Q: What does DD-RSH-CAM give for the v_O defect in Sb2(SO4)3 (space group P21/c, No. 14) (Wyck. 4e, frac. coords [0.21, 0.06, 0.07])?
A: The charge-state transition level (2+/0) referenced to the VBM is 3.10 eV and the charge-state transition level (2+/0) under the CBM is 4.12 eV.

Task: estimate the HSE06 result for the W_Sb defect in Ba3MgSb2O9 (space group P63/mmc, No. 194).
Answer: charge-state transition level (+/0) referenced to the VBM 3.80 eV, charge-state transition level (+/0) under the CBM 1.02 eV, charge-state transition level (0/-) referenced to the VBM 4.53 eV and charge-state transition level (0/-) under the CBM 0.29 eV

Q: What does r2SCAN with HSE06 band edges give for the Cl_i defect in GaAs (gallium arsenide)?
A: The charge-state transition level (+/-) referenced to the VBM is 0.95 eV and the charge-state transition level (+/-) under the CBM is 0.41 eV.

Task: estimate the r2SCAN+rVV10 with HSE06 band edges result for the Zn_i defect in HgZn2Se3 (mercury zinc selenide) (space group Cc, No. 9) (remark: further charges may be stable).
Answer: charge-state transition level (2+/+) referenced to the VBM 1.41 eV, charge-state transition level (2+/+) under the CBM 0.03 eV, charge-state transition level (+/0) referenced to the VBM 1.43 eV and charge-state transition level (+/0) under the CBM 0.01 eV

Q: What does DD-RSH-CAM give for the Nb_Zr defect in Ruddlesden-Popper Ba2ZrS4 (remark: further charges may be stable; The perfect crystal gains by a distortion that a defect or a carrier set off in another calculation, so it is probably unstable at 0 K, and these numbers are for the undistorted form)?
A: The charge-state transition level (+/0) referenced to the VBM is 1.25 eV and the charge-state transition level (+/0) under the CBM is 0.47 eV.

Task: estimate the HSE06 result for the S_F defect in BaSr3F8 (barium strontium fluoride) (space group Pm-3m, No. 221) (remark: further charges may be stable).
Answer: charge-state transition level (0/-) referenced to the VBM 4.76 eV and charge-state transition level (0/-) under the CBM 3.86 eV

Task: estimate the HSE06 result for the Te_Sc defect in Sc(TeO3)F (space group Pnna, No. 52).
Answer: charge-state transition level (+/-) referenced to the VBM 2.88 eV and charge-state transition level (+/-) under the CBM 1.71 eV

Q: What does r2SCAN with HSE06 band edges give for vanadium replacing Li in Li4SrP2 (lithium strontium phosphide) (space group R-3m, No. 166) (6c site (0, 0, 0.14))?
A: The charge-state transition level (2+/+) referenced to the VBM is 0.61 eV, the charge-state transition level (2+/+) under the CBM is 1.04 eV, the charge-state transition level (+/0) referenced to the VBM is 1.27 eV, the charge-state transition level (+/0) under the CBM is 0.38 eV, the charge-state transition level (0/-) referenced to the VBM is 1.54 eV and the charge-state transition level (0/-) under the CBM is 0.11 eV.

Q: What does PBE0 give for a F_O-O_i pair in polar orthorhombic HfO2 (space group Pca21, No. 29) (remark: the host may rearrange around F_O–O_i(+1); F_O–O_i(-1) has rearranged away from the named sites)?
A: The charge-state transition level (+/-) referenced to the VBM is 2.28 eV.

Q: What does HSE06 give for Li on Sr's site in SrBe2N2 (space group I4/mcm) (remark: further charges may be stable)?
A: The charge-state transition level (0/-) referenced to the VBM is 0.39 eV and the charge-state transition level (0/-) under the CBM is 2.68 eV.

Q: What does HSE06 give for the v_Se defect in Mg3ZnSe4 (magnesium zinc selenide) (space group P-43m, No. 215) (remark: further charges may be stable)?
A: The charge-state transition level (2+/0) referenced to the VBM is 1.88 eV and the charge-state transition level (2+/0) under the CBM is 1.37 eV.

Task: estimate the r2SCAN with HSE06 band edges result for the Mg_Y defect in YSc3O6 (yttrium scandium oxide) (space group Ia-3, No. 206).
Answer: charge-state transition level (0/-) referenced to the VBM 0.92 eV and charge-state transition level (0/-) under the CBM 4.49 eV

Task: estimate the HSE06 result for the Te_i defect in Ge(TeO3)2 (space group P21/c, No. 14) (remark: further charges may be stable).
Answer: charge-state transition level (4+/2+) referenced to the VBM 1.06 eV, charge-state transition level (4+/2+) under the CBM 4.32 eV, charge-state transition level (2+/+) referenced to the VBM 2.63 eV, charge-state transition level (2+/+) under the CBM 2.75 eV, charge-state transition level (+/0) referenced to the VBM 2.66 eV and charge-state transition level (+/0) under the CBM 2.72 eV

Q: What does r2SCAN with HSE06 band edges give for the Li_Zn defect in ZnAlAsS (space group R3m, No. 160) (remark: further charges may be stable)?
A: The charge-state transition level (0/-) referenced to the VBM is 0.35 eV and the charge-state transition level (0/-) under the CBM is 1.92 eV.

Task: estimate the HSE06 result for the Br_Se defect in Mg5Se4S (space group Immm, No. 71) (4j, frac. coords. 0.5 0 0.3).
Answer: charge-state transition level (+/0) referenced to the VBM 2.68 eV and charge-state transition level (+/0) under the CBM 0.01 eV

Q: What does r2SCAN with HSE06 band edges give for the Ni_Cu defect in AgCu2PSe4 (space group I-42m, No. 121)?
A: The charge-state transition level (+/0) referenced to the VBM is 0.51 eV, the charge-state transition level (+/0) under the CBM is 0.74 eV, the charge-state transition level (0/-) referenced to the VBM is 1.15 eV and the charge-state transition level (0/-) under the CBM is 0.10 eV.

Task: estimate the r2SCAN with HSE06 band edges result for the Sb_Ga defect in GaN (gallium nitride) (remark: further charges may be stable).
Answer: charge-state transition level (2+/+) referenced to the VBM 2.46 eV, charge-state transition level (2+/+) under the CBM 0.74 eV, charge-state transition level (+/0) referenced to the VBM 2.79 eV and charge-state transition level (+/0) under the CBM 0.41 eV

Task: estimate the DD-RSH-CAM result for the H_i defect in ZnBe3Te4 (zinc beryllium telluride) (space group P-43m, No. 215).
Answer: charge-state transition level (+/-) referenced to the VBM 0.90 eV and charge-state transition level (+/-) under the CBM 2.11 eV

Q: What does r2SCAN with HSE06 band edges give for the Si_i defect in Al2SiO5 (space group Pnnm, No. 58)?
A: The charge-state transition level (0/-) referenced to the VBM is 5.19 eV, the charge-state transition level (0/-) under the CBM is 1.64 eV, the charge-state transition level (-/2-) referenced to the VBM is 5.70 eV, the charge-state transition level (-/2-) under the CBM is 1.12 eV, the charge-state transition level (2-/3-) referenced to the VBM is 6.74 eV and the charge-state transition level (2-/3-) under the CBM is 0.09 eV.

Task: estimate the r2SCAN with HSE06 band edges result for the Br_i defect in Pb2(BO3)Br (space group P321, No. 150).
Answer: charge-state transition level (0/-) referenced to the VBM 1.08 eV and charge-state transition level (0/-) under the CBM 3.21 eV

Q: What does r2SCAN with HSE06 band edges give for the Cl_O defect in Ca2(Se2O5)(SeO3) (space group P-1, No. 2) (Wyckoff site 2i, x = 0.25, y = 0.07, z = 0.96)?
A: The charge-state transition level (+/0) referenced to the VBM is 2.36 eV, the charge-state transition level (+/0) under the CBM is 2.57 eV, the charge-state transition level (0/-) referenced to the VBM is 3.01 eV and the charge-state transition level (0/-) under the CBM is 1.92 eV.

Task: estimate the DD-RSH-CAM result for the N_Se defect in BaYCuSe3 (barium yttrium copper selenide) (space group Cmcm, No. 63) (4c site (0, 0.93, 0.25)) (remark: further charges may be stable).
Answer: charge-state transition level (0/-) referenced to the VBM 0.64 eV and charge-state transition level (0/-) under the CBM 1.52 eV

Task: estimate the r2SCAN with HSE06 band edges result for the F_Se defect in CdZn3Se4 (cadmium zinc selenide) (space group P-43m, No. 215).
Answer: charge-state transition level (+/-) referenced to the VBM 1.79 eV and charge-state transition level (+/-) under the CBM 0.30 eV

Q: What does HSE06 give for the C_O defect in Ga2O3 (gallium oxide) (space group Pbcn, No. 60) (Wyckoff 8d, x = 0.15, y = 0.39, z = 0.4) (remark: further charges may be stable)?
A: The charge-state transition level (4+/0) referenced to the VBM is 2.97 eV, the charge-state transition level (4+/0) under the CBM is 1.33 eV, the charge-state transition level (0/-) referenced to the VBM is 3.11 eV, the charge-state transition level (0/-) under the CBM is 1.19 eV, the charge-state transition level (-/2-) referenced to the VBM is 3.66 eV and the charge-state transition level (-/2-) under the CBM is 0.64 eV.

Q: What does r2SCAN with HSE06 band edges give for the O_N defect in Sr2CrN3 (strontium chromium nitride) (space group P-1, No. 2) (Wyckoff site 2i, x = 0.4, y = 0.84, z = 0.91)?
A: The charge-state transition level (+/0) referenced to the VBM is 1.05 eV and the charge-state transition level (+/0) under the CBM is 0.90 eV.

Task: estimate the HSE06 result for the Al_Zn defect in CdZn3Te4 (cadmium zinc telluride) (space group P-43m, No. 215).
Answer: charge-state transition level (+/0) referenced to the VBM 2.02 eV and charge-state transition level (+/0) under the CBM 0.02 eV

Task: estimate the r2SCAN with HSE06 band edges result for the v_Y defect in Y2ZnS4 (yttrium zinc sulfide) (space group Pnma, No. 62) (4c site (0.23, 0.25, 0.49)).
Answer: charge-state transition level (+/2-) referenced to the VBM 1.19 eV, charge-state transition level (+/2-) under the CBM 2.19 eV, charge-state transition level (2-/3-) referenced to the VBM 1.46 eV and charge-state transition level (2-/3-) under the CBM 1.93 eV

Q: What does DD-RSH-CAM give for O vacancy in MgPdPt2O6 (space group Cmmm) (site 8p at 0.21 0.37 0)?
A: The charge-state transition level (0/-) referenced to the VBM is 1.32 eV, the charge-state transition level (0/-) under the CBM is 1.32 eV, the charge-state transition level (-/2-) referenced to the VBM is 2.20 eV and the charge-state transition level (-/2-) under the CBM is 0.44 eV.

Q: What does HSE06 give for the v_Ge defect in Hg2GeO4 (space group Fddd, No. 70) (remark: further charges may be stable)?
A: The charge-state transition level (3+/2+) referenced to the VBM is 0.45 eV, the charge-state transition level (3+/2+) under the CBM is 1.84 eV, the charge-state transition level (2+/+) referenced to the VBM is 1.16 eV, the charge-state transition level (2+/+) under the CBM is 1.13 eV, the charge-state transition level (+/0) referenced to the VBM is 1.22 eV and the charge-state transition level (+/0) under the CBM is 1.07 eV.

Task: estimate the HSE06 result for the Cl_O defect in monoclinic Sr2SiO4 (Wyck. 4e, frac. coords [0.29, 0.0, 0.57]).
Answer: charge-state transition level (+/-) referenced to the VBM 5.28 eV and charge-state transition level (+/-) under the CBM 1.06 eV

Task: estimate the r2SCAN+rVV10 with HSE06 band edges result for Te vacancy in LaGaTe2 (space group P21/m) (site 2e at 0.72 0.25 0.93).
Answer: charge-state transition level (2+/+) referenced to the VBM 0.70 eV, charge-state transition level (2+/+) under the CBM 0.82 eV, charge-state transition level (+/0) referenced to the VBM 0.72 eV, charge-state transition level (+/0) under the CBM 0.80 eV, charge-state transition level (0/-) referenced to the VBM 0.97 eV and charge-state transition level (0/-) under the CBM 0.55 eV

Q: What does DD-RSH-CAM give for the Ti_i defect in monoclinic ZrO2 (space group P21/c, No. 14)?
A: The charge-state transition level (4+/3+) referenced to the VBM is 3.02 eV, the charge-state transition level (4+/3+) under the CBM is 3.25 eV, the charge-state transition level (3+/2+) referenced to the VBM is 3.92 eV, the charge-state transition level (3+/2+) under the CBM is 2.35 eV, the charge-state transition level (2+/+) referenced to the VBM is 4.78 eV and the charge-state transition level (2+/+) under the CBM is 1.49 eV.